DFT results

C diffusion along the Σ5 (310)[001] symmetric tilt grain boundary in fcc Rh by GGA-PBEsol (remark: the same calculation in r2SCAN missed its lab check) → Q along [001] (formation + migration) 0.76 eV, Q along [1-30] (formation + migration) 0.97 eV, minimum activation energy over directions, referenced to bulk diffusion -1.06 eV, lowest grain-boundary diffusion activation energy relative to bulk, including the segregation energy -1.88 eV
bare (111) face of copper, reaction [C4H9O3P]H* + Hf(NEtMe)4 → [C4H9O3P]Hf(NEtMe)3* + HNEtMe (Hf(NEtMe)4 = tetrakis(ethylmethylamido)hafnium) at a full inhibitor layer of butylphosphonic acid (bound by BuPO3H2 → PC4H10O3* + ½ H2; 5.4 per nm²), less one molecule per cell,, simulation cell cross-section 1.48 nm² by optB88-vdW//r²SCAN+rVV10 (remark: not checked against measurements; an unconfirmed saddle; the reference layer relaxed to a lower form) → ETS − E(separated reactants) 0.68 eV, activation barrier from the adsorbed state 1.54 eV
TS for the homogeneous vapor-phase exchange of ligands that converts BCl3 and AlI3 into BCl2I and AlClI2, step 2 of 2 on the singlet surface by ωB97X-D3(BJ) → imag. freq. (abs. value) 160 1/cm, q_Hirshfeld (first reactant fragment) -0.09 e
α-cristobalite SiO2(101) at a single-silanol coverage of 4.9 groups/nm², etch step (*O)3Ti(OH) + HF(g) + H2O(g) → (*O)3TiF + H2O(g) + H2O(g) (HF replacing OH, with H2O as the proton's relay; Ti in place of the reacting Si atom), supercell cross-section 1.63 nm² by r²SCAN+rVV10 (remark: the saddle covers only a later part of the step) → zero-point correction to the activation barrier (from the start of the path) -0.03 eV, zero-point vibrational energy (ZPVE) contribution to the transition state energy relative to isolated reactants 0.24 eV
all-amorphous HfO2-on-InGa3Zn2O8 stack, O atom (bonded to 1 Ga at 1.84 Å, 2 Zn at 2.00 to 2.05 Å and 1 In at 2.16 Å; 3.6 Å into the amorphous InGa3Zn2O8 from the interface) in a stack by PBEsol ΔSCF on HSE06 geometries (remark: atoms' shifts narrowly missed their lab check; one small model of the interface) → ΔEB(O 1s) referenced to the average line position inside the a-InGa3Zn2O8 layer -0.32 eV, initial-state contribution to the O 1s core-level shift relative to the mean line inside the amorphous InGa3Zn2O8 -0.33 eV, final-state contribution to the O 1s core-level shift relative to the mean line inside the amorphous InGa3Zn2O8 0.01 eV
amorphous Al2O3 with 7.2 OH groups/nm², surface Al atom (bonded to 5 O, and to O of the adsorbate; 1.9 Å below the adsorbate-free surface's top heavy atom) beside intact adsorbed tBuCOOH, adsorbate coverage of 0.90 per nm² by HSE06 ΔSCF on r²SCAN+rVV10 geometries (remark: one small patch, and a learned potential made the glass; the surface is metastable, as it has a lower form) → ΔBE(Al 2p3/2) vs. the substrate peak 0.84 eV
Si-N bond breaking by HF2⁻(aq) in SiCN modeled as a Si(CH2SiH3)(OH)2-NHSiH3 cluster, explicit solvation by 3 further H2O, 1 mol dm⁻³ etchant, by an associative mechanism by r²SCAN-D4/SMD//B3LYP-D4 (remark: this method missed its lab check; the change with temperature is unreliable; ωB97M-V's Si-N barriers are far below those from measured etch rates) → log10(k_Eyring/s⁻¹) per bond at 80 °C with 1 mol/L etchant 2.6
corundum-type gallium oxide, Sb incorporated on the Ga sublattice, +2 charge state, 1 × 10²⁰ defects per cm³, excluding scattering by free carriers, isotropic average by r²SCAN + T-matrix and Boltzmann transport (remark: this method missed its lab check on dopants that give free carriers; the defect's scattering is probably a little low) → lattice thermal conductivity at room temperature with defect scattering from force-constant changes only 15.5 W m⁻¹ K⁻¹